an adlayer of C2H4 on Si-terminated MnP-type RhSi(011) (axes b < a < c), 1.58 nm² cell | optB88-vdW//rev-vdW-DF2 (remark: not checked against measurements; a forced packing, past saturation) | average adsorption energy per adsorbate at a coverage of 6.3 nm⁻² (negative if bound): -0.66 eV | average adsorption energy per adsorbate at a coverage of 7.6 nm⁻² (negative if bound): 0.31 eV
CH3C(C)C(CH3)CO on Ru(10-15) | RPBE//rev-vdW-DF2 (remark: the same calculation in rev-vdW-DF2 missed its lab check) | formation energy relative to CH4(g), H2O(g) and H2(g): 6.66 eV
EI fragmentation of gaseous Cu(NH2) to Cu⁺ (Cu(NH2) + e⁻ → Cu⁺ + NH2 + 2e⁻) | PBE0-D3(BJ)//ωB97X-D3(BJ) (remark: not checked against measurements) | thermochemical onset at 0 K: 10.38 eV
gas-phase reaction Sn(dmap)2 + H2O → Sn(OH)(dmap) + Hdmap, dmap: 1-dimethylamino-2-propoxo | CCSD(T)//PBE0-D3(BJ) (remark: not checked against measurements; the saddle lies below the separated products; the barrier from the reactants' complex may be much higher) | Δ‡H (one step, 298 K, from separated reactants): 37.7 kJ mol⁻¹
B-doped wurtzite Al0.67Sc0.33N with B on 8.33% of cation sites, fully relaxed, single Al28Sc16B4N48 SQS, single domain | r2SCAN meta-GGA (remark: not checked against measurements) | piezoelectric tensor component e33: 2.04 C/m² | piezoelectric tensor component e31: -0.75 C/m² | piezoelectric tensor component e15: -0.24 C/m² | effective e31 of a clamped film: -2.01 C/m²
a-In2O3, O atom (bonded to 4 In; 3.79 Å from the defect) (the higher in coupling of 2 such) at an O vacancy holding two H (charge 0; as two H on metals; the missing O was bonded to 4 In; nearest metals In at 2.0 Å, In at 2.2 Å, In at 2.3 Å, In at 2.6 Å and In at 3.7 Å) | HSE06 on r2SCAN geometries (remark: such values missed their lab check; a learned potential made the glass; the sign means little, as η is near 1) | ¹⁷O NMR quadrupolar coupling parameter C_Q: -1.66 MHz
amorphous Ta2O5 with 4.7 OH per nm², reaction O-H* + Hf(NMe2)4 → O-Hf(NMe2)3* + HNMe2 (Hf(NMe2)4 = tetrakis(dimethylamido)hafnium) at a full inhibitor layer of aniline (bound by aniline + OH* → C6H6N* + H2O; 3.9 per nm²), less one molecule per cell,, 1.27 nm² cell, gas at 10 Pa | transition-state theory on ωB97M-V//r2SCAN+rVV10 (remark: not checked against measurements; from a constrained structure, not a true saddle; one patch of a glass that a learned potential made; the slab has a lower form; the top may be a constrained point on the way into the layer; with estimated vibrations) | log10 of the net turnover frequency in s⁻¹ at 150 °C, neglecting competing reactions: 0.0 | log10 of the net turnover frequency in s⁻¹ at 250 °C, neglecting competing reactions: -1.3 | log10 of the net turnover frequency in s⁻¹ at 350 °C, neglecting competing reactions: -2.1
AlN (wurtzite), Mg content 16.7% and Zr content 16.7% of cation sites, (0001) film, biaxial strain ε = -2%, one quasi-random cation arrangement in an Al32Mg8Zr8N48 cell | DFT-LDA (remark: the same calculation in r2SCAN+rVV10 missed its lab check) | k_t^2: 11.6 %
inward hopping of N at the Ir (111) facet, 10.3 at./nm² of adsorbed N (6 per simulation cell), surface-to-subsurface migration of the weakest-bound atom between its most stable sites, final depth up to 2.15 Å, others as surface spectators | r2SCAN+rVV10 on rescaled rev-vdW-DF2 geometries (remark: not checked against measurements; metastable, as a structure with two adatoms bonded lies lower) | overall energy barrier without zero-point correction: 2.78 eV
Mg-doped wurtzite ZnO with Mg on 58.3% of cation sites, no applied stress, one SQS realization with cell contents Mg28Zn20O48 | HSE06 hybrid DFT (remark: not checked against measurements) | k_t^2: 15.5 %
Al on Ru's site in amorphous Ru50Zr50, mean over sites | r2SCAN meta-GGA (remark: not checked against measurements; a learned potential made the glass; some hops differ from the host atom's; sites were chosen for an easy hop of the host's atom) | impurity–vacancy binding energy with a neighboring V_Ru (positive values mean attraction): -0.24 eV
alpha-quartz SiO2 (P3221), F on O's site next to Zr on Si's site, charge +1 | r2SCAN meta-GGA (remark: such values missed their lab check) | initial-state O 1s core-level shift ΔE_B with respect to the perfect crystal for the atom at 3.4 Å from the defect centre: 0.64 eV | initial-state O 1s BE shift vs. pristine bulk (one atom at 3.7 Å from the defect center, lower-valued of 2 distinct environments there): 0.64 eV | initial-state ΔE_B(O 1s) w.r.t. perfect crystal (one atom at r = 3.7 Å from defect center, higher-valued of 2 site types at this r): 2.23 eV | initial-state O 1s core-level shift ΔE_B with respect to the perfect crystal for the atom at 3.8 Å from the defect centre: 1.31 eV | initial-state O 1s core-level shift ΔE_B with respect to the perfect crystal for the atom at 3.9 Å from the defect centre: 2.06 eV | initial-state O 1s BE shift vs. pristine bulk (one atom at 4.2 Å from the defect center, lower-valued of 2 distinct environments there): 0.46 eV
H_i in a-In-Zn-O (In:Zn = 1:1), model 3 (162 atoms/cell) | r2SCAN meta-GGA (remark: a learned potential made the glass; not checked against measurements) | mean energy over all O sites relative to the most stable form found, charge +1: 0.65 eV | std. dev. of E over all O sites, charge state +1: 0.35 eV
InGaZnO4 (IGZO) (P2/m, no. 10), N_{O}–Sn_{In} complex, cations ordered, energetically most favourable configuration at each charge | r2SCAN meta-GGA (remark: the pair may not be bound; not checked against measurements) | relaxation volume in charge state +1 with the Fermi level at the valence band maximum: 2.9 Å^3 | V_rel (q = +1, E_F = CBM): 6.0 Å^3
Al3Ti (titanium trialuminide) (I4/mmm, no. 139), Ti_{Al}, site with mult. 2, site symm. 4/mmm, Al3Ti-type (D0_22) structure | r2SCAN + dilute-defect thermodynamics with r2SCAN vibrations (remark: not checked against measurements; uses lower magnetic states in which it wasn't relaxed) | log10 c_eq (per lattice site) at 400 °C, stoichiometric composition: -9.8 | base-10 logarithm of the equilibrium number of defects per lattice site at 400 °C in off-stoichiometric material with 0.2 at.% excess aluminum: -16.8 | base-10 logarithm of the equilibrium number of defects per lattice site at 400 °C in off-stoichiometric material with 0.2 at.% excess titanium: -2.7
zinc-blende SiGe (F-43m), vacancy of Ge next to a vacancy of Si, an ordered alloy, charge -3, spin 1/2, about C1 symmetry, nucleus: Si with 3 Ge at 2.48 to 2.60 Å and 1 Si at 2.80 Å, 4.29 Å from the atom with the most spin | r2SCAN on HSE06 geometries (remark: sensitive to the k-mesh; rough, as it's sensitive to the k-mesh; the isotropic part lacks core polarization) | isotropic hyperfine interaction with the ²⁹Si nucleus: 32.1 MHz | ²⁹Si dipolar hyperfine coupling T (A∥ = a_iso + 2T): -1.79 MHz
auricupride (Cu3Au), r²SCAN geometry | HSE06 hybrid DFT | ballistic-limit conductance per cross-sectional area, current crossing the (001) plane: 0.751 ×10¹⁵ S/m² | ballistic-limit conductance per cross-sectional area, current crossing the (110) plane: 0.810 ×10¹⁵ S/m² | ballistic-limit conductance per cross-sectional area, current crossing the (111) plane: 0.818 ×10¹⁵ S/m²
H atom elimination from Ta(O)H2 upon gas-phase electron capture to leave the Ta(O)H⁻ anion | r2SCAN-D4//ωB97X-D3(BJ) (remark: not checked against measurements) | thermochemical onset at 0 K: 2.03 eV
p(2×2) asymmetric-dimer phase of bare Si(100), band of the rock of CH3 bonded to C (mixed with the C-C stretch of CH3 bonded to C; rock of CH3 bonded to N; the 4th highest in wavenumber of 4 such; 2 modes per cell) at the reacting site after the step Hf(NEtMe)4 → Hf(NEtMe)3* + NEtMe*, lateral cell size 1.2 nm² | DFT (PBEsol) (remark: the product may have lower forms) | intensity-weighted average harmonic wavenumber: 883 cm^-1
fluorinated wz-ZnO(10-10), 11.9 F nm⁻², reaction Zn(TMEDA)* + 2 F* → Zn vacancy + ZnF2(TMEDA)(g) (TMEDA = tetramethylethylenediamine) at a top Zn atom (originally bonded to 4 F and 1 O), lateral cell area of 1.34 nm² | r2SCAN+rVV10 (remark: not checked against measurements; a state may be metastable; the surface is metastable, as it has a lower form) | energy to desorb the etch product: 3.03 eV
the reaction Rh(CH2CHCH2)(CO)* → Rh(CO)* + CH2CHCH2* on Rh(211) | RPBE//rev-vdW-DF2 (remark: no saddle, and the path may rise further; the top lies below the separated reactants or products) | energy barrier of the proposed pathway from the adsorbed reactant: -0.03 eV
the gas-phase reaction TaBr5 + H2S → TaBr4(SH) + HBr | PBE0-D3(BJ) (remark: not checked against measurements; the saddle lies below the separated products; the barrier from the reactants' complex may be much higher) | Δ‡H (one step, 298 K, from separated reactants): 13.0 kJ mol⁻¹ | ΔS‡ (298 K, 1 bar), one step, relative to separated reactants: -152 J/(mol K)
an O vacancy near the interface of amorphous HfO2 on amorphous InGaZn4O7, 0.8 Å into the amorphous HfO2 from interface 2, total charge +1, reaction: H in the O vacancy → the vacancy + H on a nearby anion | r2SCAN meta-GGA (remark: one path at one site in one model; only H's modes are counted; not checked against measurements) | zero-point vibrational energy (ZPVE) correction to the forward barrier height, with H: -0.091 eV | ZPE correction to the forward barrier (D): -0.065 eV | ZPE(transition state) − ZPE(final state) for hydrogen: -0.210 eV | zero-point vibrational energy correction to the reverse activation barrier, deuterium isotope: -0.149 eV | zero-point energy contribution to ΔE of reaction, with hydrogen: 0.119 eV | zero-point vibrational energy (ZPVE) correction to the energy of reaction, deuterium case: 0.084 eV
wurtzite Al0.75Sc0.25N with La on 16.7% of the cation sites, stress-free, one quasi-random Al28Sc12La8N48 cell | r2SCAN+rVV10 | volume per cation: 25.51 Å^3 | axial ratio: 1.548 | mean wurtzite u value: 0.3928
the reaction CH3C(CH2)N* → CH3C(CH)N* + H* on Al-terminated Al3Ta(110) | r2SCAN+rVV10//rev-vdW-DF2 (remark: not checked against measurements) | ΔE of reaction with adsorbates at infinite separation: 0.41 eV
180° wall between polar domains on the (10-10) plane of wurtzite AlN, zigzag IDB*, +5% biaxial strain in the c-plane | r2SCAN+rVV10 (remark: not checked against measurements; small changes of the gap are unreliable) | calculated band gap (of a single domain, on the supercell's k-mesh): 3.86 eV | calculated band gap (with the walls, on the supercell's k-mesh): 3.77 eV | E_VBM − E_VBM(single domain): 0.06 eV | ΔE_c relative to a single domain: -0.03 eV
amorphous In-Ga-Zn oxide (In:Ga:Zn = 1:3:6), O atom (bonded to 2 Ga and 1 Zn; 3.08 Å from the defect) at an O vacancy (charge 0; the missing O was bonded to 1 In, 1 Ga and 1 Zn; nearest metals Ga at 1.7 Å, In at 1.8 Å, Zn at 2.5 Å, Zn at 3.3 Å and Zn at 3.5 Å) | HSE06 on r2SCAN geometries (remark: such values missed their lab check; a learned potential made the glass) | ¹⁷O NMR quadrupolar coupling parameter C_Q: 5.53 MHz
zinc blende GaN doped with Si on 18.8% of cation sites, charge-compensated by cation vacancies on 6.25% of cation sites, no applied stress, one SQS realization with cell contents Ga36Si9N48 | DFT-LDA (remark: not checked against measurements) | energy above the wurtzite phase: 30.3 meV per formula unit
the reaction Nb(CH3O)4* → Nb(CH3O)3* + CH3O* on Si-terminated NbSi2(10-12) | harmonic transition-state theory on RPBE//rev-vdW-DF2 (remark: no saddle was found on the path) | 300 °C reverse rate constant per site at unit coverages, log10(k/s⁻¹): 7.3
antiparallel HfS2 homobilayer with an interlayer registry midway between AbC AcB and AbC BaC, strain: -4% biaxial, stacking order: bottom → top, anions: uppercase | HSE06-D3(BJ) on r2SCAN+rVV10 geometries (remark: not checked against measurements; sensitive to the layer spacing, which this method didn't relax) | total energy minus that of the AbC AcB-stacked structure: 16.63 meV per unit cell
α-silicon nitride, Ar_{i} | DD-RSH-CAM (remark: the carriers may be the host's own; a lower state may be missing; a charge may not be stable; this method missed its lab check) | lower limit of the stable charge states: -2 e
the gas-phase ligand exchange Si(CH3)3(N(CH3)2) + AlCl3 → SiCl(CH3)2(N(CH3)2) + Al(CH3)Cl2 | PW6B95-D3(BJ)//ωB97X-D3(BJ) (remark: not checked against measurements) | 298 K activation enthalpy for the singlet channel measured from the separated-reactant asymptote: 43.5 kJ mol⁻¹